Simulation summary

Compound; Case; Method; Remark; Stable charge state throughout the Si band gap [e]
N on Si's site with added H near the SiO2/Si(001) interface, model 3; 7.3 Å into the Si from interface 1; r2SCAN meta-GGA; "one site in one model; shallow levels aren't counted; the passivant doesn't stay bonded at the defect"; 0.00
near-interface Ga_Si in the Si4O5N2/Si(001) system; 1.6 Å into the amorphous Si4O5N2 from interface 2, at a site bonded to 1 N + 3 O; HISS; "one site in one model; shallow levels aren't counted"; -1
Si_2O≡Si• dangling bond with added SH, near the HfSiO4/Si(001) interface; 0.6 Å into the Si from interface 2, the lower (001) face of Si against HfSiO4; HSE06 hybrid DFT; "one site in one model; shallow levels aren't counted; a lower structure may be missing"; 0.00
interstitial O near the interface of Hf0.5Zr0.5O2/SiO2 on Si(001); 0.2 Å into the amorphous SiO2 from interface 3, the second interface of SiO2 with Hf0.5Zr0.5O2, bonded to 1 Hf + 2 Si at charge -2; HSE06 hybrid DFT; "one site in one model; shallow levels aren't counted"; -2
near-interfacial N-DB (backed by 2 Si, H added) in the Si3N4/Si(001) stack; 0.6 Å into the Si from interface 1; r2SCAN meta-GGA; "one site in one model; shallow levels aren't counted; a lower structure may be missing"; 0.00